Calculated properties

Q: What does binary-encounter-Bethe (BEB) theory on Hartree-Fock orbitals with an ωB97M-V threshold give for gaseous SbOBr3 (name: tribromooxoantimony) (remark: not checked against measurements)?
A: The electron-impact ionization rate coefficient (Maxwellian electrons, kT = 2 eV) is 3.3e-16 m³/s, the electron-impact ionization rate coefficient (Maxwellian electrons, kT = 3 eV) is 3.1e-15 m³/s and the electron-impact ionization rate coefficient (Maxwellian electrons, kT = 5 eV) is 2.1e-14 m³/s.

Task: estimate the binary-encounter-Bethe (BEB) theory on G0W0 levels//ωB97X-D3(BJ) result for gaseous Ti(SiMe3)Cl3 (name: trichloro(trimethylsilyl)titanium) (remark: not checked against measurements).
Answer: electron-impact ionization rate coefficient (Maxwellian electrons, kT = 2 eV) 5.8e-16 m³/s, electron-impact ionization rate coefficient (Maxwellian electrons, kT = 3 eV) 5.2e-15 m³/s, electron-impact ionization rate coefficient (Maxwellian electrons, kT = 5 eV) 3.6e-14 m³/s and electron-impact ionization rate coefficient (Maxwellian electrons, kT = 10 eV) 1.9e-13 m³/s

Q: What does binary-encounter-Bethe (BEB) theory on G0W0 levels//ωB97X-D3(BJ) give for gaseous InH(OtBu) (name: (tert-butoxo)hydridoindium) (remark: not checked against measurements)?
A: The electron-impact ionization rate coefficient (Maxwellian electrons, kT = 2 eV) is 6.2e-16 m³/s, the electron-impact ionization rate coefficient (Maxwellian electrons, kT = 3 eV) is 4.3e-15 m³/s, the electron-impact ionization rate coefficient (Maxwellian electrons, kT = 5 eV) is 2.6e-14 m³/s and the electron-impact ionization rate coefficient (Maxwellian electrons, kT = 10 eV) is 1.3e-13 m³/s.

Q: What does binary-encounter-Bethe (BEB) theory on G0W0 levels//ωB97X-D3(BJ) give for gaseous PH2(OSiMe3) (name: (trimethylsiloxy)phosphine) (remark: not checked against measurements)?
A: The electron-impact ionization rate coefficient (Maxwellian electrons, kT = 2 eV) is 4e-16 m³/s, the electron-impact ionization rate coefficient (Maxwellian electrons, kT = 3 eV) is 3.5e-15 m³/s, the electron-impact ionization rate coefficient (Maxwellian electrons, kT = 5 eV) is 2.4e-14 m³/s and the electron-impact ionization rate coefficient (Maxwellian electrons, kT = 10 eV) is 1.3e-13 m³/s.

Q: What does binary-encounter-Bethe (BEB) theory on G0W0 levels//ωB97X-D3(BJ) give for gaseous VH(NHMe)3 (name: hydridotris(methylamido)vanadium) (remark: not checked against measurements)?
A: The electron-impact ionization rate coefficient (Maxwellian electrons, kT = 2 eV) is 9.1e-16 m³/s, the electron-impact ionization rate coefficient (Maxwellian electrons, kT = 3 eV) is 6.1e-15 m³/s, the electron-impact ionization rate coefficient (Maxwellian electrons, kT = 5 eV) is 3.4e-14 m³/s and the electron-impact ionization rate coefficient (Maxwellian electrons, kT = 10 eV) is 1.6e-13 m³/s.

Task: estimate the binary-encounter-Bethe (BEB) theory on Hartree-Fock orbitals with an ωB97M-V threshold result for gaseous PtBr2(CO)2 (name: dibromodicarbonylplatinum) (remark: not checked against measurements).
Answer: electron-impact ionization rate coefficient (Maxwellian electrons, kT = 2 eV) 5.2e-16 m³/s

Q: What does binary-encounter-Bethe (BEB) theory on G0W0 levels//ωB97X-D3(BJ) give for gaseous MnCp(CO)(PF3) (name: carbonyl(cyclopentadienyl)(trifluorophosphine)manganese) (remark: not checked against measurements; a ground state's spin is unsure)?
A: The electron-impact ionization rate coefficient (Maxwellian electrons, kT = 2 eV) is 9.2e-16 m³/s, the electron-impact ionization rate coefficient (Maxwellian electrons, kT = 3 eV) is 5.6e-15 m³/s, the electron-impact ionization rate coefficient (Maxwellian electrons, kT = 5 eV) is 3.1e-14 m³/s and the electron-impact ionization rate coefficient (Maxwellian electrons, kT = 10 eV) is 1.6e-13 m³/s.

Task: estimate the binary-encounter-Bethe (BEB) theory on G0W0 levels//ωB97X-D3(BJ) result for gaseous Te(CF3)2 (name: bis(trifluoromethyl)tellurium) (remark: not checked against measurements).
Answer: electron-impact ionization rate coefficient (Maxwellian electrons, kT = 2 eV) 2.6e-16 m³/s, electron-impact ionization rate coefficient (Maxwellian electrons, kT = 3 eV) 2e-15 m³/s, electron-impact ionization rate coefficient (Maxwellian electrons, kT = 5 eV) 1.3e-14 m³/s and electron-impact ionization rate coefficient (Maxwellian electrons, kT = 10 eV) 7.6e-14 m³/s

Task: estimate the binary-encounter-Bethe (BEB) theory on G0W0 levels//ωB97X-D3(BJ) result for gaseous ZnEt(tBu) (name: (tert-butyl)(ethyl)zinc) (remark: not checked against measurements).
Answer: electron-impact ionization rate coefficient (Maxwellian electrons, kT = 2 eV) 6.2e-16 m³/s, electron-impact ionization rate coefficient (Maxwellian electrons, kT = 3 eV) 4.6e-15 m³/s, electron-impact ionization rate coefficient (Maxwellian electrons, kT = 5 eV) 2.9e-14 m³/s and electron-impact ionization rate coefficient (Maxwellian electrons, kT = 10 eV) 1.5e-13 m³/s

Q: What does binary-encounter-Bethe (BEB) theory on G0W0 levels//ωB97X-D3(BJ) give for gaseous WH2Cl2 (name: dichlorodihydridotungsten) (remark: not checked against measurements)?
A: The electron-impact ionization rate coefficient (Maxwellian electrons, kT = 2 eV) is 3.9e-16 m³/s, the electron-impact ionization rate coefficient (Maxwellian electrons, kT = 3 eV) is 3.1e-15 m³/s, the electron-impact ionization rate coefficient (Maxwellian electrons, kT = 5 eV) is 2e-14 m³/s and the electron-impact ionization rate coefficient (Maxwellian electrons, kT = 10 eV) is 9.9e-14 m³/s.

Task: estimate the binary-encounter-Bethe (BEB) theory on G0W0 levels//ωB97X-D3(BJ) result for gaseous AlCpH2 (name: (cyclopentadienyl)dihydridoaluminium) (remark: not checked against measurements).
Answer: electron-impact ionization rate coefficient (Maxwellian electrons, kT = 2 eV) 6.1e-16 m³/s, electron-impact ionization rate coefficient (Maxwellian electrons, kT = 3 eV) 4.3e-15 m³/s, electron-impact ionization rate coefficient (Maxwellian electrons, kT = 5 eV) 2.5e-14 m³/s and electron-impact ionization rate coefficient (Maxwellian electrons, kT = 10 eV) 1.2e-13 m³/s

Task: estimate the binary-encounter-Bethe (BEB) theory on G0W0 levels//ωB97X-D3(BJ) result for gaseous BCl2(NSi2H6) (name: dichloro(disilylamino)borane) (remark: not checked against measurements).
Answer: electron-impact ionization rate coefficient (Maxwellian electrons, kT = 2 eV) 3e-16 m³/s, electron-impact ionization rate coefficient (Maxwellian electrons, kT = 3 eV) 3.1e-15 m³/s, electron-impact ionization rate coefficient (Maxwellian electrons, kT = 5 eV) 2.4e-14 m³/s and electron-impact ionization rate coefficient (Maxwellian electrons, kT = 10 eV) 1.3e-13 m³/s

Q: What does binary-encounter-Bethe (BEB) theory on G0W0 levels//ωB97X-D3(BJ) give for gaseous Hf(OMe)4(SMe2) (name: (dimethyl sulfide)tetramethoxohafnium) (remark: not checked against measurements)?
A: The electron-impact ionization rate coefficient (Maxwellian electrons, kT = 2 eV) is 9.2e-16 m³/s, the electron-impact ionization rate coefficient (Maxwellian electrons, kT = 3 eV) is 7.3e-15 m³/s, the electron-impact ionization rate coefficient (Maxwellian electrons, kT = 5 eV) is 4.7e-14 m³/s and the electron-impact ionization rate coefficient (Maxwellian electrons, kT = 10 eV) is 2.4e-13 m³/s.

Q: What does binary-encounter-Bethe (BEB) theory on G0W0 levels//ωB97X-D3(BJ) give for gaseous ZnEt(NHtBu) (name: (tert-butylamido)(ethyl)zinc) (remark: not checked against measurements)?
A: The electron-impact ionization rate coefficient (Maxwellian electrons, kT = 2 eV) is 6.8e-16 m³/s, the electron-impact ionization rate coefficient (Maxwellian electrons, kT = 3 eV) is 5e-15 m³/s, the electron-impact ionization rate coefficient (Maxwellian electrons, kT = 5 eV) is 3.1e-14 m³/s and the electron-impact ionization rate coefficient (Maxwellian electrons, kT = 10 eV) is 1.6e-13 m³/s.

Task: estimate the binary-encounter-Bethe (BEB) theory on G0W0 levels//ωB97X-D3(BJ) result for gaseous TaCl3(OiPr) (name: trichloro(isopropoxo)tantalum) (remark: not checked against measurements).
Answer: electron-impact ionization rate coefficient (Maxwellian electrons, kT = 2 eV) 7.1e-16 m³/s, electron-impact ionization rate coefficient (Maxwellian electrons, kT = 3 eV) 5.2e-15 m³/s, electron-impact ionization rate coefficient (Maxwellian electrons, kT = 5 eV) 3.4e-14 m³/s and electron-impact ionization rate coefficient (Maxwellian electrons, kT = 10 eV) 1.8e-13 m³/s

Task: estimate the binary-encounter-Bethe (BEB) theory on Hartree-Fock orbitals with an ωB97M-V threshold result for gaseous ZrCl3(OSiH3) (name: trichloro(siloxo)zirconium) (remark: not checked against measurements).
Answer: electron-impact ionization rate coefficient (Maxwellian electrons, kT = 2 eV) 2.2e-16 m³/s

Q: What does binary-encounter-Bethe (BEB) theory on G0W0 levels//ωB97X-D3(BJ) give for gaseous PdBr (name: palladium monobromide) (remark: not checked against measurements)?
A: The electron-impact ionization rate coefficient (Maxwellian electrons, kT = 2 eV) is 5.7e-16 m³/s, the electron-impact ionization rate coefficient (Maxwellian electrons, kT = 3 eV) is 4e-15 m³/s, the electron-impact ionization rate coefficient (Maxwellian electrons, kT = 5 eV) is 2.2e-14 m³/s and the electron-impact ionization rate coefficient (Maxwellian electrons, kT = 10 eV) is 9.4e-14 m³/s.

Q: What does binary-encounter-Bethe (BEB) theory on G0W0 levels//ωB97X-D3(BJ) give for gaseous GeMe3F (name: fluorotrimethylgermane) (remark: not checked against measurements)?
A: The electron-impact ionization rate coefficient (Maxwellian electrons, kT = 2 eV) is 1.8e-16 m³/s, the electron-impact ionization rate coefficient (Maxwellian electrons, kT = 3 eV) is 1.8e-15 m³/s, the electron-impact ionization rate coefficient (Maxwellian electrons, kT = 5 eV) is 1.4e-14 m³/s and the electron-impact ionization rate coefficient (Maxwellian electrons, kT = 10 eV) is 8.6e-14 m³/s.

Task: estimate the binary-encounter-Bethe (BEB) theory on Hartree-Fock orbitals with an ωB97M-V threshold result for gaseous Se(tBu)2 (name: bis(tert-butyl)selenium) (remark: not checked against measurements).
Answer: electron-impact ionization rate coefficient (Maxwellian electrons, kT = 2 eV) 1e-15 m³/s, electron-impact ionization rate coefficient (Maxwellian electrons, kT = 3 eV) 6.3e-15 m³/s, electron-impact ionization rate coefficient (Maxwellian electrons, kT = 5 eV) 3.6e-14 m³/s and electron-impact ionization rate coefficient (Maxwellian electrons, kT = 10 eV) 1.8e-13 m³/s

Q: What does binary-encounter-Bethe (BEB) theory on G0W0 levels//ωB97X-D3(BJ) give for gaseous PdMe (name: methylpalladium) (remark: not checked against measurements)?
A: The electron-impact ionization rate coefficient (Maxwellian electrons, kT = 2 eV) is 7.2e-16 m³/s, the electron-impact ionization rate coefficient (Maxwellian electrons, kT = 3 eV) is 4.4e-15 m³/s, the electron-impact ionization rate coefficient (Maxwellian electrons, kT = 5 eV) is 2.2e-14 m³/s and the electron-impact ionization rate coefficient (Maxwellian electrons, kT = 10 eV) is 9.3e-14 m³/s.

Q: What does binary-encounter-Bethe (BEB) theory on G0W0 levels//ωB97X-D3(BJ) give for gaseous Ru(CO)4(NMe3) (name: tetracarbonyl(trimethylamine)ruthenium) (remark: not checked against measurements)?
A: The electron-impact ionization rate coefficient (Maxwellian electrons, kT = 2 eV) is 1.2e-15 m³/s, the electron-impact ionization rate coefficient (Maxwellian electrons, kT = 3 eV) is 7.1e-15 m³/s, the electron-impact ionization rate coefficient (Maxwellian electrons, kT = 5 eV) is 3.9e-14 m³/s and the electron-impact ionization rate coefficient (Maxwellian electrons, kT = 10 eV) is 2e-13 m³/s.

Task: estimate the binary-encounter-Bethe (BEB) theory on G0W0 levels//ωB97X-D3(BJ) result for gaseous [InBr3]2 (name: indium tribromide dimer) (remark: not checked against measurements).
Answer: electron-impact ionization rate coefficient (Maxwellian electrons, kT = 2 eV) 8.7e-16 m³/s, electron-impact ionization rate coefficient (Maxwellian electrons, kT = 3 eV) 7.7e-15 m³/s, electron-impact ionization rate coefficient (Maxwellian electrons, kT = 5 eV) 5e-14 m³/s and electron-impact ionization rate coefficient (Maxwellian electrons, kT = 10 eV) 2.5e-13 m³/s

Q: What does binary-encounter-Bethe (BEB) theory on G0W0 levels//ωB97X-D3(BJ) give for gaseous GaMe(OiPr) (name: isopropoxo(methyl)gallium) (remark: not checked against measurements)?
A: The electron-impact ionization rate coefficient (Maxwellian electrons, kT = 2 eV) is 5.8e-16 m³/s, the electron-impact ionization rate coefficient (Maxwellian electrons, kT = 3 eV) is 3.9e-15 m³/s, the electron-impact ionization rate coefficient (Maxwellian electrons, kT = 5 eV) is 2.4e-14 m³/s and the electron-impact ionization rate coefficient (Maxwellian electrons, kT = 10 eV) is 1.2e-13 m³/s.

Task: estimate the binary-encounter-Bethe (BEB) theory on Hartree-Fock orbitals with an ωB97M-V threshold result for gaseous Cr(CO)4(PF3) (name: tetracarbonyl(trifluorophosphine)chromium) (remark: not checked against measurements).
Answer: electron-impact ionization rate coefficient (Maxwellian electrons, kT = 2 eV) 4.8e-16 m³/s, electron-impact ionization rate coefficient (Maxwellian electrons, kT = 3 eV) 2.9e-15 m³/s, electron-impact ionization rate coefficient (Maxwellian electrons, kT = 5 eV) 1.7e-14 m³/s and electron-impact ionization rate coefficient (Maxwellian electrons, kT = 10 eV) 9.4e-14 m³/s